Computed values

formula; symmetry; system; theory; remark; result; experimental value
Rh2Si; Pnma; (001) surface, 11.1 Å film; MACE-MPA-0 (machine-learned potential); -; surface energy 2.30 J/m²; -
tetragonal Nb3Ni2; I4/mmm; -; HSE06; -; density of states within about 0.2 eV of the Fermi level 0.654 states/eV per atom; -
alpha-As2Te3; -; -; HSE06; -; "calculated widest gap near the Fermi level 0.779 eV; calculated gap between filled and empty levels 0.779 eV"; band gap 1.0 eV (monoclinic, 0 K)
Ti4In; -; (010)-oriented film, approximately 8 Å in thickness, {001}-oriented in the parent tetragonal frame, thallium in place of the outermost indium; PBEsol+DMFT; -; calculated band gap 0.00 eV; -
tetragonal Ta2Mo5; I4/mmm; -; PET-MAD-S 1.6 (machine-learned potential); -; volume 16.3 Å³ per atom; -
L10 FeNi; P4/mmm; (110) surface, 8.7 Å film; LDA; doubtful: it includes the strain energy of another functional's geometry; surface energy 3.01 J/m²; -
orthorhombic MnTe2; Cmcm; Nb(Mn), 1 in every 8 substituted; r2SCAN+rVV10; -; "density of states within about 0.4 eV of the Fermi level 0.319 states/eV per atom; spin polarisation near the Fermi level -10.51 %; net spin moment of the cell 2.735 μB; largest spin moment on one atom 3.676 μB"; -
WPt2; -; (010)-oriented film, ca. 8 Å thick, outermost platinum exchanged for gold; MS0; -; density of states within about 0.2 eV of the Fermi level 0.869 states/eV per atom; -
trigonal ordered Cd0.5Hg0.5Se0.5Te0.5; P3m1; P(Se) (site 1 of 3), 1 in every 9 substituted; WC; -; calculated gap between filled and empty levels 0.000 eV; -
cubic Mn2CoSb (110) surface; F-43m; film thickness 6.3 Å; HSE06; -; calculated band gap 0.00 eV; -
orthorhombic MnRu3 (001) surface; Pmmn; film thickness 9.2 Å; r2SCAN; -; surface energy 2.96 J/m²; -
tetragonal MnFe3; P4/mmm; Cr(Mn), dopant: Cr, 25%; LDA; doubtful; "density of states within about 0.4 eV of the Fermi level 1.181 states/eV per atom; spin polarisation near the Fermi level 27.68 %; net spin moment of the cell 26.38 μB; largest spin moment on one atom 2.232 μB"; -
Pt2Cu; Cmcm; (001) surface, 3.9 Å film; HSE06; -; calculated band gap 0.00 eV; -
In2GaSe2S; P3m1; -; HISS; -; "calculated widest gap near the Fermi level 1.268 eV; calculated gap between filled and empty levels 1.268 eV"; -
orthorhombic ZrIrGa2 (110) surface; Cmcm; film thickness 7.7 Å; N12; -; work function 3.18 eV; -
orthorhombic Ag3Sn (100) surface; Imm2; film thickness 6.3 Å; HSE06; -; calculated band gap 0.00 eV; bulk Ag3Sn (Pmmn): band gap 0 eV (a metal, no gap)